Computed values

1. lone Rh ad-atom on Cu(100): transition-state theory on r2SCAN+rVV10 (remark: this method missed its lab check on barriers; the prefactor is assumed, and may be tenfold off) Γ_ex per path for adatom exchange with a surface atom at 25 °C 0.11 s⁻¹, Γ_ex per path for adatom exchange with a surface atom at 100 °C 58 s⁻¹, Γ_ex per path for adatom exchange with a surface atom at 250 °C 75000 s⁻¹, Γ_ex per path for adatom exchange with a surface atom at 400 °C 4e+06 s⁻¹